DFT results

According to r²SCAN, LaIn(PO4)2 (space group P-3) has an electrons per atom (filled shells, La 5d) of 1.0, a band centre from the valence band top (filled shells, La 5d) of -2.58 eV, an electrons per atom (filled shells, La 4f) of 0.2, a band centre from the valence band top (filled shells, La 4f) of -1.51 eV, an electrons per atom (filled shells, In 5s) of 0.5 and a band centre from the valence band top (filled shells, In 5s) of -6.38 eV.
At the r²SCAN level, Tl3PO4 (trithallium phosphate) (space group P63) shows an electrons per atom (filled shells, O 2p) of 5.0 and a band centre from the valence band top (filled shells, O 2p) of -3.20 eV.
According to r²SCAN, NaFeAs (space group P4/nmm) has an electrons per atom (filled shells, Fe 3d) of 6.7, a band centre from the valence band top (filled shells, Fe 3d) of -2.97 eV, an electrons per atom (filled shells, As 4s) of 1.7, a band centre from the valence band top (filled shells, As 4s) of -11.33 eV, an electrons per atom (filled shells, As 4p) of 4.4 and a band centre from the valence band top (filled shells, As 4p) of -3.21 eV.
At the r²SCAN level, Mg5Pd6Zn (space group Immm) shows an electrons per atom (filled shells, Pd 4d) of 9.6, a band centre from the Fermi level (filled shells, Pd 4d) of -3.28 eV, an electrons per atom (filled shells, Zn 3d) of 10 and a band centre from the Fermi level (filled shells, Zn 3d) of -7.31 eV.